First-principles data

GGA-PBE predicts that Ba2Lu4Rh11 [P-3m1] has a density of 10.28 g/cm3, an energy above the convex hull of competing phases of 20 meV/atom, an energy of cohesion of 5.44 eV atom⁻¹ and a D(EF) of 0.60 per eV per atom.

r²SCAN+rVV10 predicts that BeF5In [Pnma] has a density of 3.99 g/cm3 and an energy of cohesion of 4.68 eV atom⁻¹.